r2SCAN on r2SCAN+rVV10 geometries gives a Xe atom (no bond to the surface) of reacted XeF2 (split into Xe (with no bond to the surface) and 2 × F (on Ge)) on hydrogen-passivated Ge(100)-2×1 surface with a single H on every dimer atom (adsorption density 0.78 nm⁻²) (remark: other products may be lower) an initial-state Bader charge of Xe (no core hole) of 0.01 e, a final-state Bader charge of Xe, including the core-hole charge of 0.95 e and an increase in the adsorbate's Bader electron population with the core hole (an overestimate of the charge transfer) of 0.07.
DFT (r2SCAN) predicts that an In atom (bonded to 6 O; 3.32 Å from the defect) at interstitial H (charge +1; as a hydroxyl; nearest metals In at 2.6 Å, Ga at 2.7 Å, In at 2.7 Å, In at 3.3 Å and In at 3.4 Å) in amorphous In-Ga-Zn-O (In:Ga:Zn = 10:1:1) (remark: such values missed their lab check, which had only other elements; a learned potential made the glass; includes a lasting rearrangement of the glass; the sign means little, as η is near 1) has a ¹¹⁵In quadrupolar coupling constant C_Q of -204 MHz and a η (EFG) of 0.97.
DD-RSH-CAM predicts that a substitutional strontium impurity at the indium site in indium aluminum phosphide (InAl3P4) (P-43m) (ordered alloy) (remark: this method missed its lab check on levels) has a PL band width W(300 K) for electron capture by the 0 state of 0.29 eV.
DFT (LDA) predicts that tetragonal (P42/nmc) Hf0.5Zr0.5O2 with Al on 3.12% of the cation sites and H on 1.56% of the anion sites (stress-free, one quasi-random Zr16Hf15AlO63H cell) (remark: not checked against measurements; the cell is held, and may deform if free) has a tr(ε_∞)/3 of 5.39.
r2SCAN molecular dynamics gives one impact of a neutral 5 eV O atom on clean (111) surface of copper (normal incidence, impact line 0.71 Å from one top Cu atom and 1.90 Å from another top Cu atom, slab at 0 K) (remark: the total energy wasn't well conserved; one trajectory, not a mean) a kinetic energy of the remaining atoms at the end of the simulation (277 fs) of 3.26 eV, a final potential energy gain after 277 fs of 0.34 eV and a total energy absorbed by the damping that represents the bulk at the final time of 277 fs of 1.02 eV.
hybrid DFT (HSE06) predicts that Ti on Si's site next to interstitial N in 4H-SiC (P63mc) (4H polytype, charge +2, spin 1/2, on the quasi-cubic site of Si, about Cs symmetry, nucleus: C with 1 N at 1.26 Å, 2 Si at 1.90 Å and 1 Ti at 2.79 Å, 1.26 Å from the atom with the most spin) has a carbon-13 contact hyperfine coupling of -32.0 MHz, a dipolar part of the ¹³C hyperfine interaction, (A∥ − A_iso)/2 of 14.9 MHz, a net spin within the atom's Voronoi cell of 0.112 electrons, a s-orbital spin population in the atom's PAW sphere of -0.002 electrons and a p contribution to the site's PAW-sphere spin magnetisation of 0.050 electrons.
HSE06 on r2SCAN geometries predicts that an In atom (bonded to 6 O; 3.78 Å from the defect) at an O vacancy (charge +2; the missing O was bonded to 1 In and 3 Zn; nearest metals Zn at 2.2 Å, Zn at 2.4 Å, Zn at 2.4 Å, In at 2.6 Å and Zn at 3.1 Å) in amorphous In-Zn mixed oxide with a molar In-to-Zn ratio of 1:3 (remark: such values missed their lab check, which had only other elements; a learned potential made the glass) has a ¹¹⁵In quadrupolar coupling constant C_Q of 217 MHz.
HSE06 on r2SCAN geometries predicts that a single interstitial Ru atom in a-Sc2O3 (net charge -1, Fermi energy at midgap, cell average over ground-state sites) (remark: not checked against measurements; a learned potential made the glass) has a solution energy relative to a free Ru atom of -0.54 eV.
r2SCAN+rVV10 on rescaled rev-vdW-DF2 geometries gives Al/Ir-terminated IrAl(110) with one Al atom 2.2 Å below the surface replaced by Ir (remark: the same calculation in rev-vdW-DF2 missed its lab check on pure metals) a formation energy of substitutional Ir on the Al site (referenced to the elemental solids) of 3.83 eV and a segregation energy E_seg with respect to the same type of site at a depth of 4.4 Å (negative if this site is favoured) of -0.58 eV.
r2SCAN+rVV10 predicts that the reaction O-H* + Al2Cl6 → O-Al2Cl5* + HCl (first ligand exchange) on hydroxylated α-Al2O3(0001), with 15.3 bridging OH per nm² (periodic cell with a 1.37 nm² cross section) has a highest occupied level of the slab relative to the vacuum level before the reaction of -5.57 eV, an energy of the slab's lowest unoccupied state relative to the vacuum level before reaction of -0.60 eV and an outward dipole change Δμ per cell (TS − initial surface) of -1.71 e Å.
RPBE//rev-vdW-DF2 predicts that the conversion of adsorbed Hf(NH)Br to adsorbed Hf(HBr)N on the Hf/N-terminated HfN(100) surface (remark: this method puts whole depositions too far uphill) has a reaction energy with each species adsorbed separately of 3.12 eV.
r2SCAN on HSE06 geometries gives a defect pair of an oxygen vacancy and a substitutional lanthanum impurity at the hafnium site in hafnon (HfO4Si) (charge -2, spin 1/2, about Cs symmetry, nucleus: O with 1 Si at 1.72 Å and 2 Hf at 2.07 to 2.19 Å, 4.34 Å from the atom with the most spin, mean of 2 alike) (remark: in a test radical the isotropic part was over 25% off the all-electron value) an isotropic hyperfine parameter a for ¹⁷O of -23.6 MHz and an axial component of the ¹⁷O hyperfine tensor, (A∥ − A_iso)/2 of -2.44 MHz.
collision-limit rate theory on CCSD(T)//ωB97X-D3(BJ) predicts that the gas-phase protolysis Hf(NH2)3Cl + NH3 → Hf(NH2)4 + HCl (remark: the same calculation in ωB97M-V missed its lab check on rates; no saddle was found, and the real rate may be far lower) has a log10 k_∞ at 100 °C (upper limit, k_∞ in cm³ molecule⁻¹ s⁻¹) of -24.1, a log10 k_∞ at 200 °C (upper limit, k_∞ in cm³ molecule⁻¹ s⁻¹) of -20.9, a log10 k_∞ at 300 °C (upper limit, k_∞ in cm³ molecule⁻¹ s⁻¹) of -18.7 and a log10 k_∞ at 400 °C (upper limit, k_∞ in cm³ molecule⁻¹ s⁻¹) of -17.2.
PBEsol on HSE06 geometries predicts that a substitutional platinum impurity at the indium site in zinc-blende InP (F-43m) (charge +1, spin 1, about Cs symmetry, nucleus: P with 1 Pt at 2.35 Å and 3 In at 2.59 to 2.63 Å, 2.35 Å from the atom with the most spin, mean of 2 alike) (remark: the ground state is unsure; the isotropic part lacks core polarization; in a test radical the isotropic part was over 25% off the all-electron value) has an isotropic ³¹P hyperfine coupling constant of 72.3 MHz and a ³¹P anisotropic hyperfine coupling constant b (A∥ = a + 2b) of 19.7 MHz.
DFT (r2SCAN) gives a Zn atom (neighbours O at 1.99, 2.00 and 2.00 Å; H at 1.74 Å; nearest metal Zn at 2.91 Å; 1.74 Å from the defect) at an O vacancy holding one H (charge +1; as H on metal; the missing O was bonded to 2 In and 2 Zn; nearest metals Zn at 1.9 Å, In at 2.1 Å, In at 2.2 Å, Zn at 2.7 Å and Zn at 3.4 Å) in amorphous In-Zn mixed oxide with a molar In-to-Zn ratio of 1:2 (remark: not checked against measurements; a learned potential made the glass; includes a lasting rearrangement of the glass; without the cell's charged background, about 0.2 eV higher per unit of positive charge; with the core hole its sign may differ) a Zn 1s XPS binding energy shift (initial-state approximation) referenced to the mean of all Zn sites in the defect-free film of 0.43 eV and an initial-state contribution to the Zn 1s binding energy shift, referenced to the same atom with no defect present of 0.36 eV.
HSE06 ΔSCF on r2SCAN geometries predicts that a Zn atom (neighbours O at 1.93, 1.94, 1.98 and 2.43 Å; nearest metal Zn at 2.92 Å; 3.85 Å from the defect) at an O vacancy (charge +2; the missing O was bonded to 3 In and 1 Zn; nearest metals Zn at 2.1 Å, In at 2.2 Å, In at 2.4 Å, In at 2.6 Å and In at 3.5 Å) in amorphous In-Ga-Zn-O (In:Ga:Zn = 2:1:3) (remark: not checked against measurements; a learned potential made the glass; includes a lasting rearrangement of the glass; without the cell's charged background, about 0.2 eV higher per unit of positive charge) has a zinc 2p core-level binding energy minus its mean value in the film without defects of 0.39 eV.